Computed values

At the LDA level, the (100) surface of Ti3MoN2 (Imm2) (8.3 Å film) (remark: doubtful: it includes the strain energy of another functional's geometry) shows a surface energy of 2.37 J/m2.

According to PET-OMAD-S (machine-learned potential), the (101) face of ThCr2Si2-type As2BaRh2 (11.5 Å slab) has a surface energy of 0.93 J/m2.

At the PET-MAD-S 1.6+D3(BJ) (machine-learned potential) level, the (10-10) surface of wurtzite GaN (P63mc) (11.2 Å film) shows a surface energy of 2.09 J/m2.

At the MACE-MPA-0 (machine-learned potential) level, the (100) surface of Ca4P2O (I4/mmm) (4.5 Å film) shows a surface energy of 0.71 J/m2.